DFT results

r2SCAN run on In3AlN4 (space group Cm), interstitial He finished: binding energy of one added He atom = -1.31 eV, volume that one added He atom takes up = 3.2 Å³, change of the cell's net moment with one He atom added = 0.00 μB
r2SCAN run on ordered TiGe0.5Si1.5 (space group C2221, No. 20), He_{i} defect finished: binding energy of one added He atom = -3.67 eV, volume that one added He atom takes up = 10.0 Å³, change of the cell's net moment with one He atom added = 0.00 μB